Simulation summary

compound; space group; system; theory; remark; result
ordered Zr0.5Ti0.5Si; No. 11; ε_biax = +0.8% in the (001) plane; GGA-PBE; -; "near-Fermi-level density of states (DOS, window half-width ≈ 0.2 eV) 0.304 states/eV per atom; strain energy 1.607 meV atom⁻¹; half-trace of the in-plane stress tensor (compression negative) 2.080 GPa"
Tl3PBr6; No. 225; under 0.5 GPa pressure; PET-OMat-S (machine-learned potential); -; volume 35.2 Å³ per atom
Ag5FBr4; I4/mmm; -; GGA-PBEsol; -; "unit-cell parameter a 9.132 Å; cell parameter along the c axis 5.426 Å; mass per unit volume 6.443 g/cc; nearest-neighbor distance averaged over all atoms 2.561 Å"
L12 MnPd3; -; -; GGA-PBE; -; net magnetization 1.15 μB per atom
ordered Sn0.5Ge0.5; No. 186; ε = +2.4% along [0001], all other strain components zero; GGA-PBE; -; near-Fermi-level density of states (DOS, window half-width ≈ 0.2 eV) 0.048 states/eV per atom
TaAlO4; No. 115; -; WC; doubtful: it includes the strain energy of another functional's geometry; heat of formation -2.90 eV per atom
ZnGeCSe; No. 24; -; SCAN; -; calculated electronic band gap 0.29 eV
ordered In0.5Al0.5P; No. 115; ε_biax = +1.6% in the (001) plane; r²SCAN; without LO-TO splitting; highest phonon wavenumber at q = 0 (without LO–TO splitting) 403 cm^-1